Calculated properties

compound & case & method & remark & common logarithm of the rate coefficient in s⁻¹ for reaction from the adsorbed state at T = 400 °C \\
\hline
α-cristobalite SiO$_{2}$(101) surface with 4.9 single silanol groups/nm² & reaction O-NbF4* + H2O → O-NbF3(OH)* + HF (co-reactant's ligand exchange; following O-H* + NbF5 → O-NbF4* + HF; the grafted Nb is bonded to one O and one OH of the surface), computational cell spanning 1.63 nm^2 & transition-state theory on HSE06-D3(BJ)//r2SCAN+rVV10 with a CCSD(T) cluster correction & r2SCAN+rVV10 missed its lab check on barriers; the products lie above the transition state & 5.8 \\